Mg$_{3}$Hf$_{2}$TiN$_{6}$(100) [C2/m], d$_{slab}$ = 13.2 Å by HSE06 hybrid DFT => calculated band gap 2.03 eV
Co$_{2}$RhPd$_{12}$ [C2/m] by r2SCAN meta-GGA (remark: doubtful: the cells may be in different spin or electronic states, so their differences needn't come from the stated change) => density of states within about 0.4 eV of the Fermi level 1.121 states/eV per atom, energy of mixing from RhPd4 and CoPd4 in the R-3m structure -13.83 meV/atom
Ba$_{2}$SrAu$_{6}$ [P6/mmm] by GGA-PBEsol => elastic constant C33 51.10 GPa, elastic constant C44 22.12 GPa, Poisson's ratio (Hill average) 0.350, longitudinal speed of sound in a polycrystal 2.723 km/s, transverse speed of sound in a polycrystal 1.307 km/s, elastic Debye temperature 147.0 K
ordered W$_{0.25}$Mo$_{0.75}$C(100) [Pmn2$_{1}$], d$_{slab}$ = 7.2 Å by HISS (remark: doubtful: it includes the strain energy of another functional's geometry) => surface energy 4.09 J/m2
PrCu2Ge2 [I4/mmm] by PBEsol+SOC => net magnetic moment 0.41 μB/atom
IrGe(100) [Pnma], d$_{slab}$ = 11.1 Å by HISS+SOC (remark: doubtful: it includes the strain energy of another functional's geometry) => surface energy 2.44 J/m2
W$_{2}$Fe$_{3}$P [P6$_{3}$/mmc] by SevenNet-0 (machine-learned potential) => shear modulus (Hill average) 70.83 GPa, Young's modulus (Hill average) 191.9 GPa, elastic constant C11 336.4 GPa, elastic constant C12 189.8 GPa, elastic constant C13 132.7 GPa, elastic constant C33 400.3 GPa
Al3InO4 [Amm2] by GGA-PBEsol (remark: doubtful: the cell and its end members may not have kept one structure) => energy of mixing from InO and AlO in the I4/mmm structure -21.05 meV/atom